Computed values

Q: What does DD-RSH-CAM + a hydrogenic model with r2SCAN's band mass give for a substitutional cadmium impurity at the indium site (CdIn) in ZB indium monoarsenide (remark: spin-orbit coupling matters here, and is left out; this method missed its lab check)?
A: The (0/-1) CTL above the VBM is 0.02 eV and the (0/-1) CTL below the CBM is 0.51 eV.
Measurements on InAs (F-43m) find a defect level above the valence band of 0.02 eV (for Cd, acceptor) and a defect level above the valence band of 11 meV (for Cd, acceptor).

Task: estimate the B2GP-PLYP-D3(BJ)//ωB97X-D3(BJ) result for gaseous Ga(allyl)3 (name: tris(allyl)gallium) (remark: not checked against measurements).
Answer: vertical ionization energy 8.11 eV, adiabatic ionization energy (AIE) 7.48 eV, EA_adiab 0.49 eV and vertical detachment energy of the anion 1.34 eV

Task: estimate the r2SCAN+rVV10 result for the band of the Si-H stretch of SiH bonded to three Si (one mode per cell) at the reacting site after the step O-H* + HfCl4 → O-HfCl3* + HCl on dimerized Si(100)-(2×1) slab with one Si–OH and one Si–H bond per dimer (all Si–OH on the same side of the row) (1.2 nm² cell) (remark: the product may have lower forms).
Answer: harmonic wavenumber 2189 cm-1, anharmonicity-corrected wavenumber (Morse model) 2111 cm-1 and vibrational wavenumber in the harmonic approximation with hydrogen exchanged for deuterium 1574 cm-1

Task: estimate the PBEsol result for Hf0.5Zr0.5O2 with the monoclinic P21/c structure and dual cation substitution by Ga (6.25%) and Ta (6.25%) (stress-free, one quasi-random Hf14Zr14Ga2Ta2O64 cell) (remark: not checked against measurements).
Answer: min(apc, bpc, cpc) 5.092 Å, middle pseudocubic lattice parameter 5.154 Å and longest pseudocubic lattice parameter 5.286 Å

Q: What does harmonic transition-state theory on RPBE//rev-vdW-DF2 give for the reaction Al(CH3CH(CH2)CH3)* → Al* + CH3CH(CH2)CH3* on Al-terminated Al3Ta(110)?
A: The log10 of the forward rate coefficient in s⁻¹ at 200 °C is 6.5, the log10 of the forward rate coefficient in s⁻¹ at 300 °C is 7.6, the log10 of the forward rate coefficient in s⁻¹ at 400 °C is 8.4 and the log10 of the reverse rate constant in s⁻¹ at 300 °C, per site at unit coverages is 6.9.

Q: What does LAK on r2SCAN geometries give for a Ga atom (neighbours O at 1.84, 1.84, 1.85 and 1.85 Å; nearest metal Ga at 2.88 Å; 5.58 Å from the defect) at an O vacancy (charge +1; the missing O was bonded to 1 In, 1 Ga and 2 Zn; nearest metals Zn at 2.1 Å, Ga at 2.2 Å, In at 2.4 Å, Zn at 2.9 Å and Zn at 2.9 Å) in amorphous InGaZnO4 of low density (4.75 g/cm³) (remark: not checked against measurements; a learned potential made the glass; the isotropic part lacks core polarization; this form is never the stable one in HSE06)?
A: The isotropic component of the ⁶⁹Ga hyperfine coupling tensor is 72.7 MHz, the gallium-69 principal hyperfine value of least magnitude is 69.4 MHz, the intermediate-magnitude principal value of the ⁶⁹Ga hyperfine tensor is 69.5 MHz and the ⁶⁹Ga hyperfine tensor eigenvalue of greatest magnitude is 79.3 MHz.

Task: estimate the RPBE on r2SCAN geometries result for tantalum diffusion by exchange with a vacancy in rhenium (space group P63/mmc, hexagonal) (on Re's site, paired with a vacancy of Re) (remark: the same calculation in r2SCAN missed its lab check on differences between solutes).
Answer: activation energy of diffusion with equilibrium vacancies 4.48 eV and Ea for diffusion at constant cv 1.35 eV

Task: estimate the RPBE result for isolated Co_ad on Ru(0001) (biaxial tension, ε = 3%) (remark: not checked against measurements).
Answer: Ed (hopping, easiest direction) 0.295 eV